Simulation summary

crystal, space group, system, theory, remark, result, experiment
Mg3Bi, #221, -, LDA, -, density of states N(E) averaged over approximately E_F ± 0.4 eV 0.386 states/eV per atom, -
Si2N2O, Cmc21, "Ge substituting for Si, 1 in 12", HSE06@PBE, -, calculated widest band gap in the vicinity of the Fermi level 6.088 eV; calculated energy gap between occupied and unoccupied states 6.088 eV, -
BaAg2HfO4 (010) surface, #12, 6.8 Å thick film, MACE-MPA-0 (machine-learned potential), -, specific surface energy 0.34 J/m^2, -
MoSTe, #164, "Se on the S site (Se_S), 1 in every 8 substituted", PBE+D3(BJ), -, lattice parameter a 3.322 Å; c-axis lattice parameter 12.96 Å; average bond length at the dopant site (3 nearest neighbors) 2.540 Å; ΔV_atom/V_atom 0.835 %, -
hcp copper (10-10) surface, #194, 6.6 Å thick film, WC, -, density of states N(E) averaged over approximately E_F ± 0.2 eV 0.374 states/eV per atom, -
Mg4ZnO5 (001) surface, #71, 22.6 Å thick film, PBE, -, specific surface energy 2.14 J/m^2, -
tantalum diarsenide (TaAs2), #12, "neutral As-site vacancy (V_As) (5-fold site), biaxially strained by -0.8% in the (010) plane, cell of 36 atoms", PBEsol, -, average outward displacement of the defect's nearest neighbors 0.026 Å; maximum host-atom displacement 0.121 Å, -
TiNiSi2, #25, "Zn on the Si site (Zn_Si) (site 1 of 2), 1 in every 16 substituted", PBE, -, density of states N(E) averaged over approximately E_F ± 0.4 eV 0.526 states/eV per atom, -
In4TeSeS2, P3m1, "neutral Te vacancy, 32-atom cell", vdW-DF-C09, -, calculated widest band gap in the vicinity of the Fermi level 0.448 eV; calculated energy gap between occupied and unoccupied states 0.448 eV, -
delta-WN, P-6m2, "(11-20) surface, 7.2 Å film", PBE, -, density of states N(E) averaged over approximately E_F ± 0.2 eV 0.615 states/eV per atom, -
Na2TaNbO6 (11-20) surface, #148, 5.5 Å thick film, PBE, -, ionization potential (IP) 5.95 eV, -
nickel(II) selenide (NiSe), #129, "atomically thin sheet, layer count 1", LDA, doubtful, density of states N(E) averaged over approximately E_F ± 0.2 eV 1.405 states/eV per atom, -
4H-tin(IV) sulfide, -, "atomically thin sheet, layer count 1", LDA, -, cleavage energy E_cl 0.22 J/m^2, -
ZrNb2CN2, I4/mmm, "(001) surface, 6.7 Å film", PBE, doubtful: it includes the strain energy of another functional's geometry, specific surface energy 1.15 J/m^2, -
stannous oxide (SnO), #31, "atomically thin sheet, layer count 1", LDA, -, ionization potential (IP) 5.74 eV, "SnO (P4/nmm): ionisation energy 4.65 eV (film, p-type, measured in air, photoelectron spectroscopy in air)"
chalcopyrite ZnSnP2, I-42d, "(110) surface, 4.0 Å film", PBE, -, electron affinity χ 4.14 eV, "ZnSnP2 (chalcopyrite, I-42d): electron affinity 4.25 eV"